DFT results

Bi2ZnBa (I4/mmm)
functional: r2SCAN+rVV10
volume: 31.6 Å³ per atom

ZnSr3N (Pm-3m)
functional: r2SCAN
density: 3.96 g/cm^3
energy above the convex hull of competing phases: 95 meV/atom
cohesive energy: 2.72 eV atom⁻¹
N(EF): 0.63 per eV per atom

LiKO (P63/mmc)
functional: PBE
density: 2.41 g/cm^3
energy above the convex hull of competing phases: 87 meV/atom
cohesive energy: 3.21 eV atom⁻¹

TiH2 (P63mc)
functional: r2SCAN
net magnetization: 0.00 μB per atom